Calculated properties

At the DFT (r2SCAN) level, intermetallic Hf2Zr2PtCu (space group No. 123) shows an E_f of -0.44 eV/atom.
According to DFT (PBEsol), strontium tin telluride (Sr4SnTe5) (space group No. 166) (carriers: holes, per-atom: 0.1) has a SC transition temperature (hole-doped, 0.1 h⁺/atom) of 10.2 K, a T_c (anisotropic, 0.1 holes/atom) of 12.4 K, a λ at 0.1 holes/atom of 1.80 and an electron-phonon-coupling-weighted log-average phonon energy at a hole concentration of 0.1 per atom of 5.9 meV.
At the isotropic Eliashberg theory in r2SCAN level, zirconium nitride (ZrN) (space group No. 194) shows an isotropic Migdal–Eliashberg critical temperature of 0.0 K. Measurements on ZrN (Fm-3m) find a superconducting temperature of 9.45 K.
At the DFT (r2SCAN) level, copper gallium germanide (Cu14GaGe) (space group No. 38) shows an E_f of 0.01 eV/atom.
At the r2SCAN's bands fitted to HSE06's (with spin-orbit coupling) level, In2GaAlSiTe4 (space group P1) shows a bandgap of the input band structure (HSE06 with SOC) of 1.71 eV.
According to DFT (r2SCAN), orthorhombic BeSiN2 (space group Pna21) has a lattice contribution to the thermal conductivity at 300 K, maximized over direction (Boltzmann equation, r2SCAN functional) of 146.64 W/(m·K).
At the DFT (r2SCAN) level, titanium tantalum germanide (TiTa4Ge3) (space group No. 140) shows a spin polarization P of the electric current (P < 0 for minority spin) of 0.00 %, a minimum plasma frequency over all directions of 2.43 eV, a maximum directional plasma frequency ω_p,max of 2.60 eV, a ρλ of 38.1 10⁻¹⁶ Ω m², a (ρλ)_min (best transport axis) of 35.7 10⁻¹⁶ Ω m² and a ρ × λ (worst-case axis) of 39.5 10⁻¹⁶ Ω m².
According to HSE06+D3, AgYP2S6 (space group No. 163) has a magnetic moment per atom of 0.00 μB/atom.